compound & symmetry & case & method & remark & isotropic hyperfine coupling constant of ¹⁷⁷Hf [MHz] & ¹⁷⁷Hf anisotropic hyperfine parameter b (A∥ = a + 2b) [MHz] \\
\hline
hafnon (hafnium(IV) silicate) & - & N-P pair (N_O–P_Si), charge -1, spin 1/2, about C1 symmetry, nucleus: Hf with 8 O at 2.17 to 2.30 Å, with the most spin & DD-PBE0 on HSE06 geometries & hardly checked against measurements for such a metal; this charge is never the stable one; the orbital term is left out, and may be large; the isotropic part lacks core polarization & -143 & -19.9 \\
monoclinic hafnium(IV) oxide & - & W-vacancy pair (W_Hf–V_O), charge +1, spin 1/2, on the O site with 4 Hf at a mean 2.20 Å, about C1 symmetry, nucleus: Hf with 6 O at 2.00 to 2.23 Å, 3.48 Å from the atom with the most spin & PBEsol on HSE06 geometries & hardly checked against measurements for such a metal; the isotropic part lacks core polarization & -6.64 & -0.50 \\
hafnium zirconate (HfZrO4) & Pc & Y-H pair (Y_Zr–H_i), polar orthorhombic phase, Hf and Zr in alternate (001) planes, charge +1, spin 1/2, about C1 symmetry, nucleus: Hf with 7 O at 2.05 to 2.22 Å, 2.15 Å from the atom with the most spin & HSE06 & a lower, rearranged state exists; the isotropic part lacks core polarization & -22.1 & 0.72 \\